{"formula": "a layer of atomic O on the Ru(10-11) surface", "case": "15.1 O atoms/nm²", "xc": "rev-vdW-DF2", "remark": "this method missed its lab check on pure metals", "mean adsorption energy per O atom (O taken from gaseous H2O minus H2, negative if exothermic) [eV]": 0.27}
{"formula": "OH/H-terminated Ge(100)-(2×1) (one of each per dimer, all OH on the same side of the dimer row)", "case": "Cl atom (bonded to Mo; one of 2 alike) of intact adsorbed MoO2Cl2, coverage 0.78 per nm²", "xc": "HSE06 ΔSCF on r2SCAN+rVV10 geometries", "remark": "not checked against measurements; less sure, as electrons probably drifted into a level that the hole pulls down", "core-level Cl 2p3/2 binding-energy shift (relative to Cl bonded to Mo in gaseous MoO2Cl2) [eV]": -2.91}
{"formula": "amorphous gallium zinc oxide with an atomic Ga:Zn ratio of 1:1", "case": "Ga atom (neighbours O at 1.81, 1.83, 1.85 and 1.87 Å; nearest metal Zn at 3.17 Å; 2.56 Å from the defect) at interstitial H (charge +1; as a hydroxyl; nearest metals Ga at 2.4 Å, Zn at 2.5 Å, Ga at 2.6 Å, Zn at 3.1 Å and Zn at 3.1 Å)", "xc": "LAK on r2SCAN geometries", "remark": "such values missed their lab check; a learned potential made the glass; includes a lasting rearrangement of the glass", "quadrupole coupling C_Q of ⁷¹Ga [MHz]": -13.6, "field-gradient asymmetry η": 0.71}
{"formula": "monoclinic O2Zr", "sg": "P21/c, #14", "case": "F(O)–Nb(Zr) pair, charge 0, spin 1, on the O site with 3 Zr at a mean 2.09 Å, about C1 symmetry, nucleus: Nb with 6 O at 2.09 to 2.28 Å and 1 F at 2.22 Å, part of the defect and with the most spin", "xc": "PBEsol on HSE06 geometries", "remark": "transition-metal guests' couplings missed their lab check; much of the isotropic part may be the PAW potential's error; the PAW potential put a test molecule's isotropic part far off; the orbital term is left out, and may be large", "isotropic ⁹³Nb hyperfine coupling a [MHz]": -147}
{"formula": "monoclinic HfO2", "sg": "P21/c, #14", "case": "Al(Hf)–Ta(Hf) pair, charge -1, spin 1/2, about C1 symmetry, nucleus: O with 1 Ta at 2.02 Å and 2 Hf at 2.09 to 2.12 Å, 2.02 Å from the atom with the most spin", "xc": "r2SCAN on HSE06 geometries", "remark": "in a test radical the isotropic part was over 25% off the all-electron value", "isotropic ¹⁷O hyperfine coupling a [MHz]": 0.27, "axial ¹⁷O hyperfine coupling b (A∥ = a + 2b) [MHz]": -2.71}
{"formula": "Al2O3/GaN(0001) stack", "case": "O atom (bonded to 1 H at 0.98 Å and 2 Al at 1.85 to 1.89 Å; bonded to the added H; 5.1 Å into the amorphous Al2O3 from the interface at the N face (000-1) of GaN) at interstitial H (charge +1; 5.3 Å into the amorphous Al2O3 from the interface at the N face (000-1) of GaN) in a stack", "xc": "PBEsol ΔSCF on HSE06 geometries", "remark": "atoms' shifts narrowly missed their lab check; one small model of the interface; the glass has partly ordered; includes a wider rearrangement of the stack", "core-level O 1s binding-energy shift (relative to the same atom without the defect) [eV]": 2.22, "initial-state part of the O 1s shift (relative to the same atom without the defect) [eV]": 1.73, "final-state (screening) part of the O 1s shift (relative to the same atom without the defect) [eV]": 0.49}
{"formula": "H_i point defect near the interface of a-Y2O3 on a-SiO2", "case": "1.3 Å into the amorphous SiO2 from interface 1, bonded to 1 O at charge +1, bonded to 1 Si at charge -1", "xc": "DFT-HSE06", "remark": "one site in one model; this method missed its lab check", "isotropic H-1 hyperfine coupling of the atom with the most spin (charge state 0) [MHz]": 1420.2}
{"formula": "pristine (111) facet of Au", "case": "ordered monolayer of the alcohol C12H26O (R-OH → RO* + ½ H2, R = dodecyl)", "xc": "BEEF-vdW on rev-vdW-DF2 geometries", "remark": "not checked against measurements; without the herringbone reconstruction; a small difference, which magnifies errors", "reaction energy per added molecule (on going from 3.92 to 4.58 per nm², negative if favourable) [eV]": -0.2, "reaction energy per added molecule (on going from 4.58 to 5.49 per nm², negative if favourable) [eV]": 1.1}